First-principles data

1. clean (2 × 1) Si(001) surface, band of the bend of GeH bonded to three Si (2 modes per cell) at the reacting site after the step AsH3(g) → AsH2* + H* (at the two atoms of one dimer (bare Si and bare Ge)), simulation cell of 2.4 nm²: r²SCAN+rVV10 (remark: the product may have lower forms) intensity-weighted band center in the harmonic approximation 570 cm⁻¹, harmonic wavenumber after deuteration (H → D) 409 cm⁻¹
2. a-SiO₂ with 4.1 surface OH sites per nm², band of the antisymmetric deformation of CH3 bonded to N (4 modes per cell) at the reacting site after the step O-H* + SiMe3(NMe2) → O-SiMe2(NMe2)* + CH4, simulation cell of 1.5 nm²: rev-vdW-DF2 (remark: such values missed their lab check in r2SCAN+rVV10; one small patch, and a learned potential made the glass; the product may have lower forms) intensity-weighted band center in the harmonic approximation 1448 cm⁻¹